## FO4PPu [Pnma, No. 62]
r2SCAN+U results
mean atomic volume: 13.5 Å^3/atom

## Au3BaPt [P63/mmc, No. 194]
r2SCAN meta-GGA results
mean interband ε″ (800–2500 nm): 14

## Fe9Ta2Y [R-3m, No. 166]
r2SCAN meta-GGA results
orbital-resolved DOS at EF for Y 4d (eV⁻¹ per Y atom): 0.24
orbital-resolved DOS at EF for Ta 5d (eV⁻¹ per Ta atom): 0.74
orbital-resolved DOS at EF for Fe 3d (eV⁻¹ per Fe atom): 0.35

## huntite-type B4Ga3GdO12, 155Gd nuclear gamma resonance (NGR) spectrum
r2SCAN meta-GGA results
isomer shift δ at the Gd site referred to a source embedded in SmPd3: 0.55 mm/s
signed quadrupole coupling constant (QCC) of Gd: -4.42 mm/s
principal EFG component Vzz at the Gd site: -10.0 ×10²¹ V/m²
electric field gradient asymmetry η at the gadolinium nucleus: 0.00

## HTa [Cccm, No. 66]
r2SCAN meta-GGA results
volume-normalized absorption cross section of a small nanosphere in water (400–700 nm): 15 μm²/μm³
volume-normalized absorption cross section of a small nanosphere in water (700–1350 nm): 5.4 μm²/μm³

## ZrNF [R-3m]
r2SCAN meta-GGA results
bulk modulus K: 184 GPa

## Ac2ErHoO6 [P21/c, No. 14]
r2SCAN meta-GGA results
E_form: -3.80 eV atom⁻¹

## CeGe2O8Zr [I-4m2, No. 119]
r2SCAN meta-GGA results
E_form: -2.73 eV atom⁻¹

## Hf2Ir2Sn [P4/mbm, No. 127]
r2SCAN meta-GGA results
mean atomic volume: 18.7 Å^3/atom

## Ag2Br8SnTl [P-1, No. 2]
r2SCAN+rVV10 results
electron DOS mass mde: 3.7 mₑ
effective density of states for electrons at T = 300 K: 1.8e+20 per cm³
energy offset of the next same-spin conduction band: 1.32 eV
effective hole mass: 7.1 mₑ
mdh*: 9.1 mₑ
effective density of states in the valence band at 300 K: 6.9e+20 per cm³

## Pd2ZrSn [P63/mmc]
r2SCAN meta-GGA results
average partial charge on palladium by Bader partitioning: -1.00 e
average partial charge on zirconium by Bader partitioning: 1.74 e
average partial charge on tin by Bader partitioning: 0.26 e

## IrMnNi2 [P4/mmm, No. 123]
r2SCAN meta-GGA results
imaginary part of the dielectric constant due to interband transitions at 3 eV: 20
imaginary part of the dielectric constant due to interband transitions at 5 eV: 5.6

## IrPdSn4 [P4/mmm, No. 123]
r2SCAN meta-GGA results
Drude plasma frequency: 5.13 eV
root-mean-square Fermi velocity: 8.47 ×10⁵ m/s
bulk resistivity × electron mean free path: 17.1 ×10⁻¹⁶ Ω m²
minimum plasma frequency: 4.71 eV
maximum Drude plasma frequency: 5.32 eV
resistivity–mean free path product along the best axis: 16.1 ×10⁻¹⁶ Ω m²

## Ir6TiV [P4/mmm, No. 123]
r2SCAN meta-GGA results
mean atomic volume: 14.1 Å^3/atom

## Y2CuZn4Al3 [P-4m2]
r2SCAN meta-GGA results
volume-normalized absorption cross section of a small nanosphere in water (400–700 nm): 15 μm²/μm³
volume-normalized absorption cross section of a small nanosphere in water (700–1350 nm): 6.8 μm²/μm³

## AgBa2Sn [P21/m, No. 11]
r2SCAN meta-GGA results
orbital-resolved DOS at EF for Ba 5d (eV⁻¹ per Ba atom): 0.66
orbital-resolved DOS at EF for Ag 4d (eV⁻¹ per Ag atom): 0.039
orbital-resolved DOS at EF for Sn 5s (eV⁻¹ per Sn atom): 0.034
orbital-resolved DOS at EF for Sn 5p (eV⁻¹ per Sn atom): 0.68

## CsEuZnSe3 [Cmcm]
r2SCAN+rVV10 results
maximum local spin magnetic moment μ_spin within a sphere: 6.42 μB
altermagnetic stabilisation energy, min E_other − min EAM: -9.6 meV per magnetic atom

## AuBa2Ga4Ge3 [P-4m2, No. 115]
r2SCAN meta-GGA results
mean atomic volume: 22.9 Å^3/atom

## HfIn2MgO6 [R3, No. 146]
r2SCAN meta-GGA results
electron mass m* in the basal (ab) plane: 0.34 mₑ
electron effective mass along c: 0.37 mₑ

## Tl3CdBr6 [P21/c]
r2SCAN+rVV10 results
average volume of thallium atoms by Bader partitioning: 28.7 Å³
average volume of cadmium atoms by Bader partitioning: 16.9 Å³
average volume of bromine atoms by Bader partitioning: 35.8 Å³

## B2BiCa3Pd9 [P-3m1, No. 164]
r2SCAN meta-GGA results
principal EFG component Vzz at the B site: -0.06 ×10²¹ V/m²
electric field gradient asymmetry η at the boron nucleus: 0.00
B NQCC (absolute value): 0.061 MHz
highest zero-field quadrupole resonance frequency of the B nuclei: 0.031 MHz
principal EFG component Vzz at the Bi site: -11.7 ×10²¹ V/m²
electric field gradient asymmetry η at the bismuth nucleus: 0.00

## hexagonal CoO
r2SCAN+U shifted to the HSE06 gap results
n(E ⊥ c) at 589 nm: 2.10
index of refraction for c-polarized light (589 nm): 2.08
measured: CoO (B1, Fm-3m): refractive index 2.33 (at 589 nm); CoO (Fm-3m): refractive index 2.3 (at 589 nm)

## Mg12RhZn6 [R-3, No. 148]
r2SCAN meta-GGA results
N(EF): 0.32 per eV per atom

## V3FeRh2 [Cmmm]
r2SCAN meta-GGA results
3d-projected electron count per V site in the occupied bands: 3.8
vanadium 3d band centre (filled states only, Fermi level at zero): -2.26 eV
3d-projected electron count per Fe site in the occupied bands: 6.8
iron 3d band centre (filled states only, Fermi level at zero): -2.63 eV
4d-projected electron count per Rh site in the occupied bands: 8.3
rhodium 4d band centre (filled states only, Fermi level at zero): -3.41 eV

## Fe4(PO4)3 [Cc]
r2SCAN+U results
nearest-neighbour bond length d(P–O): 1.50 angstrom
nearest-neighbour bond length d(Fe–O): 1.91 angstrom

## Ag8ScZn2 [C2/m, No. 12]
r2SCAN meta-GGA results
CIE L*: 88
redness (a*): 0.00
b* value: 1
C*ab: 1

## Al7La8MgO24 [Pm-3m, No. 221]
r2SCAN meta-GGA results
mean atomic volume: 11.0 Å^3/atom

## Ni3RuSc2 [P63/mmc, No. 194]
r2SCAN meta-GGA results
average partial charge on scandium by Bader partitioning: 1.52 e
average partial charge on nickel by Bader partitioning: -0.64 e
average partial charge on ruthenium by Bader partitioning: -1.11 e

## Al4La3Si2 [C2/m, No. 12]
r2SCAN meta-GGA results
remark: metallic, and in good metals electrons carry most of the heat
Pugh's ductility index (B/G): 1.30
longitudinal speed of sound: 5.82 km s⁻¹
transverse elastic wave velocity vt: 3.59 km s⁻¹
average sound speed v_avg: 3.96 km s⁻¹
Debye characteristic temperature: 409 K
lower limit of lattice thermal conductivity: 0.87 W/(m K)

## LiHBrCl [Cm]
HSE06 hybrid DFT results
theoretical smallest direct band-gap energy Eg,dir: 6.26 eV
theoretical Eg (with SOC): 6.12 eV
theoretical Eg^dir (with SOC): 6.12 eV

## Br2F4Rb2Ru [P-1, No. 2]
r2SCAN shifted to the HSE06 gap results
long-wavelength limit of the optical refractive index n∞: 1.72
electronic dielectric constant: 2.97
n(589 nm): 1.80
long-wavelength birefringence: 0.309
double refraction for 589 nm light: 0.392
E_onset (direct absorption, α = 1/μm): 2.21 eV

## BaCs2Se4Th [P2/m, No. 10]
r2SCAN+rVV10 results
Th NQCC (absolute value): 1471 MHz
highest zero-field quadrupole resonance frequency of the Th nuclei: 394 MHz